DFT results

r2SCAN meta-GGA predicts that K₂SrF₆ [P1̄] has a mean Bader charge on potassium atoms of 0.90 e, a mean Bader charge on strontium atoms of 1.70 e and a mean Bader charge on fluorine atoms of -0.58 e.

r2SCAN meta-GGA predicts that Ba₂SrPt [Pnna] has a calculated bandgap energy of 0.00 eV.

r2SCAN meta-GGA predicts that Au₃InGaSb [P2₁/m] has a formation energy per atom of -0.13 eV/atom.

r2SCAN meta-GGA predicts that HfFeCo [Imma] has a bulk resistivity times mean free path along the axis where the product is largest of 14.6 ×10⁻¹⁶ Ω m² and a transport spin polarization Pt of 24 %.